DFT results

Ti2Ta6O11 [P-3m1] / DFT (PBE) / magnetic moment 0.00 μB per atom